Simulation summary

trigonal Hf2N2S in #164; HSE06 hybrid DFT; theoretical bandgap energy: 1.46 eV